Simulation summary

formula; symmetry; system; theory; calculated HOMO-LUMO gap [eV]
B20 RuGe; -; Sb_Ge, 1 in 16; DFT (PBEsol); 0.000
Si₂C₃; R-3m; B_C (next to 4 Si), 16.7% B; r2SCAN meta-GGA; 0.000
ZnMnS₂; Cm; Al_Zn, 1 in 8; PBE0; 0.000
HfSi₂N₄; Imma; Sb_Si (4-fold site), 12.5% Sb; rSCAN; 0.000